Calculated properties

* Sr2HfTiO6 in No. 123, under uniaxial strain of +0.5% in the [100] direction: PBEsol (remark: doubtful) direction-averaged hole mass mh (harmonic mean) 1.252 mₑ
* ScGe2SbSe5, 2D sheet: PBEsol length of lattice vector a 3.926 Å, ⟨dNN⟩ 2.730 Å, height difference Δz between the highest and lowest atoms 12.97 Å, smallest first-neighbour distance of selenium 2.604 Å, longest Se–neighbour distance in the first coordination sphere 2.974 Å
* Hf3ZrTi2N6 in No. 2, +1.6% biaxial strain in (001), no Poisson relaxation: LDA electronic density of states near the Fermi level (within about 0.4 eV) 0.381 states/eV per atom
* SnWS2Se2, 2D sheet: optB86b-vdW WF 5.82 eV